At the r2SCAN meta-GGA level, Sc5PdH4 (P4/mmm) shows an E<sub>f</sub> of -0.59 eV per atom.
According to r2SCAN meta-GGA, NiFe<sub>3</sub>YCaSi<sub>4</sub> (Pmm2) (spin polarization neglected) has a ρ of 5.21 g cm⁻³, an atomisation energy per atom of 4.83 eV per atom and a D(E<sub>F</sub>) of 0.556 per eV per atom.
According to r2SCAN+rVV10, WSbO<sub>5</sub> (P-1) has a ρ of 7.37 g cm⁻³, an E<sub>compound</sub> − E<sub>competing</sub> phases of 24 meV per atom and an atomisation energy per atom of 5.62 eV per atom.
According to r2SCAN+rVV10, Cu4AuPO4 (P1) has an E<sub>f</sub> of -1.08 eV per atom.
At the DFT (PBEsol) level, AlMn<sub>2</sub>NbC<sub>2</sub> (P6<sub>3</sub>/mmc) shows an incompressibility of 206 GPa.
At the HSE06 hybrid DFT level, Fe<sub>6</sub>CdAg<sub>4</sub>Cs<sub>2</sub>F<sub>26</sub> (R-3m) shows a theoretical band-gap energy of 1.82 eV.
According to r2SCAN+rVV10, VRb<sub>3</sub>S<sub>4</sub> (I-43m) has a magnetization M of 0.00 μB/atom.
At the r2SCAN meta-GGA level, a (10-11)-oriented AlPtSr surface (P-6m2) shows a γ<sub>surf</sub> of 0.80 J m⁻².
According to r2SCAN+U, TiGeO2 (P2/m) has an E<sub>f</sub> of -2.31 eV per atom.
According to r2SCAN+rVV10, Mo<sub>2</sub>RhTe<sub>4</sub> (P1) has a magnetization M of 0.00 μB/atom.
At the r2SCAN meta-GGA level, MoIr<sub>2</sub>CrO<sub>10</sub> (P1) shows an E<sub>f</sub> of -1.37 eV per atom.
According to r2SCAN+rVV10, Cu<sub>2</sub>KCl<sub>4</sub>F (P-1) has a theoretical minimum vertical gap between the valence and conduction bands of 0.47 eV.
At the r2SCAN meta-GGA level, NiBa (Cmcm) shows an E<sub>f</sub> of 0.08 eV per atom.
According to r2SCAN meta-GGA, Tm<sub>2</sub>Sr<sub>3</sub>Si<sub>5</sub> (Cmcm) has an atomic volume of 24.4 Å^3/atom.
According to r2SCAN meta-GGA, Ag<sub>3</sub>Mg<sub>3</sub>Sc<sub>4</sub> (P4/nmm) (remark: the magnetic order is undecided) has a magnetization M of 0.04 μB/atom.
According to r2SCAN+rVV10, Pb<sub>6</sub>Se<sub>5</sub> (C2/m) has an atomic volume of 29.9 Å^3/atom.
According to HSE06+D3, Mn2GeSe5 (C2221) has a theoretical band-gap energy of 1.74 eV.
At the r2SCAN+rVV10 level, V<sub>2</sub>MgS<sub>4</sub> (Fd-3m) shows a theoretical band-gap energy of 0.00 eV.
According to HSE06 hybrid DFT, TaFe<sub>2</sub>Ca<sub>2</sub>N<sub>5</sub> (C2) has a magnetization M of 0.00 μB/atom.
According to r2SCAN+U, Cr(BF4)F2 (P-42m) has a ρ of 3.38 g cm⁻³ and an E<sub>compound</sub> − E<sub>competing</sub> phases of 188 meV per atom.
According to r2SCAN meta-GGA, Sc3Ge2 (P4/mbm) (remark: the magnetic order is undecided) has a magnetization M of 0.04 μB/atom.
At the r2SCAN+rVV10 level, a (02-21)-oriented B<sub>6</sub>Sb surface (R-3m) shows a γ<sub>surf</sub> of 2.43 J m⁻².
At the r2SCAN meta-GGA level, Cd<sub>2</sub>AuCs (R3m) shows a theoretical band-gap energy of 0.00 eV.
According to HSE06 hybrid DFT, GaIn<sub>2</sub>CoO<sub>6</sub> (Amm2) has a theoretical minimum vertical gap between the valence and conduction bands of 2.60 eV.